First-principles data

crystal	system	theory	remark	result
Sb substituting for Si at the metastable form of the coincidence interface of Si-terminated NiSi2(111) with N-terminated TiN(111)	solute replacing the most open Si atom, one per 0.88 nm², 7:12 surface-cell coincidence, 10.9° rotation, strain on TiN -2.8% and -2.8%	DFT-r2SCAN	not checked against measurements; an idealized interface, with no sites tried inside the TiN; the clean interface may be only metastable	E$_{seg}$ relative to a substitutional site in bulk NiSi$_{2}$ (negative if bound) -1.10 eV
Mn in place of Ni at the Σ = 5 (210) symmetric tilt grain boundary (tilt axis [001]) in fluorite NiSi$_{2}$	solute coverage of one atom per 1.30 nm²	RPBE	not checked against measurements	ΔE$_{seg}$ for the lowest-energy segregation site, bulk NiSi$_{2}$ substitutional reference (negative = attractive) 0.03 eV